Q: What does LAK on r²SCAN geometries give for an O atom (bonded to 2 In and 1 Ga; 2.48 Å from the defect) at interstitial H (charge -1; as H on metal; nearest metals In at 1.7 Å, Ga at 1.9 Å, Ga at 2.9 Å, In at 3.4 Å and In at 3.5 Å) in InGaZnO4 in the amorphous phase (remark: such values missed their lab check; a learned potential made the glass; usually not the lowest form at this charge)?
A: The quadrupole coupling C_Q of ¹⁷O is 5.13 MHz.